DFT results

Compound	Space group	Case	Functional	Remark	Result
ordered Mg0.5Zn0.5Se	P-4m2	(100) in-plane biaxial strain of +1%	HSE06@PBE	-	calculated lowest direct band-gap energy E_dir 2.536 eV
ordered GaTe0.5Se0.5	R3m	-	PBEsol+D3	without LO-TO splitting	ω_max(Γ) 300 cm^-1
OsSbS	P21/c	uniaxially strained by +1.5% along [100]	PBEsol	-	hole effective mass (harmonic mean over directions) 0.557 mₑ; strain-induced change in total energy 3.104 meV per atom; uniaxial stress (+ tensile, − compressive) 3.631 GPa
NaCdC12	P6/mmm	-	r2SCAN	-	DOS near EF (about ±0.4 eV) 0.144 states/eV per atom